Computed values

Formula; Symmetry; Functional; Remark; Energy of mixing from HfZr2TiN4 and WZr2TiN4 in the P4/mmm structure [meV/atom]
HfWZr4Ti2N8; I4/mmm; PBEsol; doubtful: it includes the strain energy of another functional's geometry; -19.29